First-principles data

Compound	Space group	System	Theory	Result	expt.
Th2N2ClF	R3m	temperature: 300	Boltzmann equation in PET-MAD, on a structure that the potential relaxed and DFT didn't	directionally averaged lattice contribution to the thermal conductivity at 300 K (MLFF + BTE) 6.18 W m⁻¹ K⁻¹; isotopically pure mean κL at 300 K (MLIP, BTE) 6.19 W m⁻¹ K⁻¹; MLIP-BTE average phonon linewidth normalized by frequency at 300 K 1.6 %; coherence (tunnelling) conductivity normalised to total κL at 300 K (BTE, MLIP force constants) 1 %; four-phonon scattering fraction for heat-carrying phonons at 300 K (BTE, MLIP) 4 %; phonon mean free path at 50% cumulative lattice thermal conductivity at 300 K (BTE, machine-learning potential) 27.2 nm	-
rhombohedral Na2GeTeO6	R3, rhombohedral	temperature: 300	Boltzmann equation in PET-MAD, on a structure that the potential relaxed and DFT didn't	directionally averaged lattice contribution to the thermal conductivity at 300 K (MLFF + BTE) 7.25 W m⁻¹ K⁻¹; largest eigenvalue of the κl tensor at 300 K (MLIP + BTE) 9.39 W m⁻¹ K⁻¹; lowest directional lattice thermal conductivity at 300 K from the Boltzmann transport equation with a machine-learning interatomic potential 2.97 W m⁻¹ K⁻¹; max/min LTC anisotropy at 300 K (MLIP-BTE) 3.16; isotopically pure mean κL at 300 K (MLIP, BTE) 7.33 W m⁻¹ K⁻¹; MLIP-BTE average phonon linewidth normalized by frequency at 300 K 1.5 %	-
trigonal Bi2PtTeSe4	P3m1, trigonal	temperature: 300	Boltzmann equation in PET-MAD (on a structure that the potential relaxed and DFT didn't)	directionally averaged lattice contribution to the thermal conductivity at 300 K (MLFF + BTE) 5.00 W m⁻¹ K⁻¹; largest eigenvalue of the κl tensor at 300 K (MLIP + BTE) 7.20 W m⁻¹ K⁻¹; lowest directional lattice thermal conductivity at 300 K from the Boltzmann transport equation with a machine-learning interatomic potential 0.50 W m⁻¹ K⁻¹; max/min LTC anisotropy at 300 K (MLIP-BTE) 14.26; isotopically pure mean κL at 300 K (MLIP, BTE) 5.10 W m⁻¹ K⁻¹; MLIP-BTE average phonon linewidth normalized by frequency at 300 K 2.2 %	-
rhombohedral CsInC2O6	R-3c, rhombohedral	temperature: 300	Boltzmann equation in PET-MAD, on a structure that the potential relaxed and DFT didn't	directionally averaged lattice contribution to the thermal conductivity at 300 K (MLFF + BTE) 1.25 W m⁻¹ K⁻¹; isotopically pure mean κL at 300 K (MLIP, BTE) 1.26 W m⁻¹ K⁻¹; MLIP-BTE average phonon linewidth normalized by frequency at 300 K 4.7 %; coherence (tunnelling) conductivity normalised to total κL at 300 K (BTE, MLIP force constants) 22 %; four-phonon scattering fraction for heat-carrying phonons at 300 K (BTE, MLIP) 21 %; phonon mean free path at 50% cumulative lattice thermal conductivity at 300 K (BTE, machine-learning potential) 10.0 nm	-
TlInGa2O6	P-3m1	temperature: 300	Boltzmann equation in PET-OMAD, on a structure that the potential relaxed and DFT didn't	directionally averaged lattice contribution to the thermal conductivity at 300 K (MLFF + BTE) 12.61 W m⁻¹ K⁻¹; largest eigenvalue of the κl tensor at 300 K (MLIP + BTE) 14.45 W m⁻¹ K⁻¹; lowest directional lattice thermal conductivity at 300 K from the Boltzmann transport equation with a machine-learning interatomic potential 8.92 W m⁻¹ K⁻¹; max/min LTC anisotropy at 300 K (MLIP-BTE) 1.62; isotopically pure mean κL at 300 K (MLIP, BTE) 12.68 W m⁻¹ K⁻¹; MLIP-BTE average phonon linewidth normalized by frequency at 300 K 2.0 %	-
monoclinic sodium nickel oxide (Na2NiO3)	C2/m, monoclinic	temperature: 300	Boltzmann equation in PET-MAD, on a structure that the potential relaxed and DFT didn't	directionally averaged lattice contribution to the thermal conductivity at 300 K (MLFF + BTE) 9.41 W m⁻¹ K⁻¹; largest eigenvalue of the κl tensor at 300 K (MLIP + BTE) 12.21 W m⁻¹ K⁻¹; lowest directional lattice thermal conductivity at 300 K from the Boltzmann transport equation with a machine-learning interatomic potential 6.89 W m⁻¹ K⁻¹; max/min LTC anisotropy at 300 K (MLIP-BTE) 1.77; isotopically pure mean κL at 300 K (MLIP, BTE) 9.47 W m⁻¹ K⁻¹; MLIP-BTE average phonon linewidth normalized by frequency at 300 K 1.3 %	-
LaHoO2Te	P4/nmm	temperature: 300	Boltzmann equation in PET-OMat, on a structure that the potential relaxed and DFT didn't	directionally averaged lattice contribution to the thermal conductivity at 300 K (MLFF + BTE) 7.21 W m⁻¹ K⁻¹; largest eigenvalue of the κl tensor at 300 K (MLIP + BTE) 9.76 W m⁻¹ K⁻¹; lowest directional lattice thermal conductivity at 300 K from the Boltzmann transport equation with a machine-learning interatomic potential 2.12 W m⁻¹ K⁻¹; max/min LTC anisotropy at 300 K (MLIP-BTE) 4.60; isotopically pure mean κL at 300 K (MLIP, BTE) 7.32 W m⁻¹ K⁻¹; MLIP-BTE average phonon linewidth normalized by frequency at 300 K 1.5 %	-
Ti3Ru2CuSb3	Imm2	temperature: 300	Boltzmann equation in PET-MAD (on a structure that the potential relaxed and DFT didn't)	directionally averaged lattice contribution to the thermal conductivity at 300 K (MLFF + BTE) 7.20 W m⁻¹ K⁻¹; largest eigenvalue of the κl tensor at 300 K (MLIP + BTE) 7.90 W m⁻¹ K⁻¹; lowest directional lattice thermal conductivity at 300 K from the Boltzmann transport equation with a machine-learning interatomic potential 6.60 W m⁻¹ K⁻¹; max/min LTC anisotropy at 300 K (MLIP-BTE) 1.20; isotopically pure mean κL at 300 K (MLIP, BTE) 7.30 W m⁻¹ K⁻¹; MLIP-BTE average phonon linewidth normalized by frequency at 300 K 0.9 %	-
monoclinic cesium zinc antimonide (CsZnSb2)	P21/c, monoclinic	temperature: 300	Boltzmann equation in PET-MAD, on a structure that the potential relaxed and DFT didn't	directionally averaged lattice contribution to the thermal conductivity at 300 K (MLFF + BTE) 0.27 W m⁻¹ K⁻¹; largest eigenvalue of the κl tensor at 300 K (MLIP + BTE) 0.31 W m⁻¹ K⁻¹; lowest directional lattice thermal conductivity at 300 K from the Boltzmann transport equation with a machine-learning interatomic potential 0.22 W m⁻¹ K⁻¹; max/min LTC anisotropy at 300 K (MLIP-BTE) 1.42; isotopically pure mean κL at 300 K (MLIP, BTE) 0.27 W m⁻¹ K⁻¹; MLIP-BTE average phonon linewidth normalized by frequency at 300 K 4.8 %	-
rhombohedral magnesium palladium fluoride (MgPdF6)	R-3, rhombohedral	temperature: 300	Boltzmann equation in PET-MAD, on a structure that the potential relaxed and DFT didn't	directionally averaged lattice contribution to the thermal conductivity at 300 K (MLFF + BTE) 9.63 W m⁻¹ K⁻¹; largest eigenvalue of the κl tensor at 300 K (MLIP + BTE) 11.96 W m⁻¹ K⁻¹; lowest directional lattice thermal conductivity at 300 K from the Boltzmann transport equation with a machine-learning interatomic potential 8.47 W m⁻¹ K⁻¹; max/min LTC anisotropy at 300 K (MLIP-BTE) 1.41; isotopically pure mean κL at 300 K (MLIP, BTE) 9.70 W m⁻¹ K⁻¹; MLIP-BTE average phonon linewidth normalized by frequency at 300 K 1.9 %	-
monoclinic AcAgPo2	P21/c, monoclinic	temperature: 300	Boltzmann equation in PET-MAD, on a structure that the potential relaxed and DFT didn't	directionally averaged lattice contribution to the thermal conductivity at 300 K (MLFF + BTE) 0.56 W m⁻¹ K⁻¹; largest eigenvalue of the κl tensor at 300 K (MLIP + BTE) 0.70 W m⁻¹ K⁻¹; lowest directional lattice thermal conductivity at 300 K from the Boltzmann transport equation with a machine-learning interatomic potential 0.46 W m⁻¹ K⁻¹; max/min LTC anisotropy at 300 K (MLIP-BTE) 1.53; isotopically pure mean κL at 300 K (MLIP, BTE) 0.56 W m⁻¹ K⁻¹; MLIP-BTE average phonon linewidth normalized by frequency at 300 K 4.0 %	-
tetragonal AcCdPO	P4/nmm, tetragonal	temperature: 300	Boltzmann equation in PET-OMat (on a structure that the potential relaxed and DFT didn't)	directionally averaged lattice contribution to the thermal conductivity at 300 K (MLFF + BTE) 5.10 W m⁻¹ K⁻¹; largest eigenvalue of the κl tensor at 300 K (MLIP + BTE) 6.80 W m⁻¹ K⁻¹; lowest directional lattice thermal conductivity at 300 K from the Boltzmann transport equation with a machine-learning interatomic potential 1.80 W m⁻¹ K⁻¹; max/min LTC anisotropy at 300 K (MLIP-BTE) 3.80; isotopically pure mean κL at 300 K (MLIP, BTE) 5.20 W m⁻¹ K⁻¹; MLIP-BTE average phonon linewidth normalized by frequency at 300 K 2.2 %	-
NaReN2	P-6m2	temperature: 300	Boltzmann equation in PET-MAD (on a structure that the potential relaxed and DFT didn't)	directionally averaged lattice contribution to the thermal conductivity at 300 K (MLFF + BTE) 71.20 W m⁻¹ K⁻¹; largest eigenvalue of the κl tensor at 300 K (MLIP + BTE) 100.4 W m⁻¹ K⁻¹; lowest directional lattice thermal conductivity at 300 K from the Boltzmann transport equation with a machine-learning interatomic potential 12.9 W m⁻¹ K⁻¹; max/min LTC anisotropy at 300 K (MLIP-BTE) 7.80; isotopically pure mean κL at 300 K (MLIP, BTE) 73.20 W m⁻¹ K⁻¹; MLIP-BTE average phonon linewidth normalized by frequency at 300 K 0.6 %	-
orthorhombic cesium copper titanium telluride (Cs2Cu2TiTe4)	C222, orthorhombic	temperature: 300	Boltzmann equation in PET-MAD, on a structure that the potential relaxed and DFT didn't	directionally averaged lattice contribution to the thermal conductivity at 300 K (MLFF + BTE) 0.94 W m⁻¹ K⁻¹; largest eigenvalue of the κl tensor at 300 K (MLIP + BTE) 1.13 W m⁻¹ K⁻¹; lowest directional lattice thermal conductivity at 300 K from the Boltzmann transport equation with a machine-learning interatomic potential 0.67 W m⁻¹ K⁻¹; max/min LTC anisotropy at 300 K (MLIP-BTE) 1.70; isotopically pure mean κL at 300 K (MLIP, BTE) 0.95 W m⁻¹ K⁻¹; MLIP-BTE average phonon linewidth normalized by frequency at 300 K 2.2 %	-
orthorhombic rubidium palladium sulfide (Rb2Pd3S4)	Fddd, orthorhombic	temperature: 300	Boltzmann equation in PET-MAD, on a structure that the potential relaxed and DFT didn't	directionally averaged lattice contribution to the thermal conductivity at 300 K (MLFF + BTE) 1.51 W m⁻¹ K⁻¹; largest eigenvalue of the κl tensor at 300 K (MLIP + BTE) 2.10 W m⁻¹ K⁻¹; lowest directional lattice thermal conductivity at 300 K from the Boltzmann transport equation with a machine-learning interatomic potential 0.34 W m⁻¹ K⁻¹; max/min LTC anisotropy at 300 K (MLIP-BTE) 6.23; isotopically pure mean κL at 300 K (MLIP, BTE) 1.56 W m⁻¹ K⁻¹; MLIP-BTE average phonon linewidth normalized by frequency at 300 K 2.0 %	-
lutetium orthoaluminate perovskite	-	temperature: 300	Boltzmann equation in PET-MAD, on a structure that the potential relaxed and DFT didn't	directionally averaged lattice contribution to the thermal conductivity at 300 K (MLFF + BTE) 9.92 W m⁻¹ K⁻¹; largest eigenvalue of the κl tensor at 300 K (MLIP + BTE) 10.99 W m⁻¹ K⁻¹; lowest directional lattice thermal conductivity at 300 K from the Boltzmann transport equation with a machine-learning interatomic potential 9.11 W m⁻¹ K⁻¹; max/min LTC anisotropy at 300 K (MLIP-BTE) 1.21; isotopically pure mean κL at 300 K (MLIP, BTE) 9.93 W m⁻¹ K⁻¹; MLIP-BTE average phonon linewidth normalized by frequency at 300 K 1.5 %	thermal conductivity 11 W/(m K) (perovskite, single crystal, undoped, approximate literature average)